Calculated properties

We ran PET-OMat-S (machine-learned potential) on neutral antisite hafnium on the palladium sublattice (HfPd) (next to 1 Ag, 5 Hf and 4 Pd) in Hf₂Pd₃Ag (P4mm, No. 99) (24-atom cell, chemical potentials of the pure elements) and found that its E_form is 2.62 eV. We ran r2SCAN+SOC on the (100) surface of PtAu₃In₂ (C2/m, No. 12) (6.3 Å slab) (remark: doubtful: it includes the strain energy of another functional's geometry) and found that its surface energy γ is 0.94 J m⁻².